First-principles data

According to r2SCAN, Mo substituting for Si at the (211) twin boundary in C11b WSi2 (substituting on the most open Si site, one solute atom per 0.85 nm²) (remark: not checked against measurements) has an impurity segregation energy with respect to a substitutional lattice site in bulk WSi$_2$ (negative if bound) of -3.26 eV.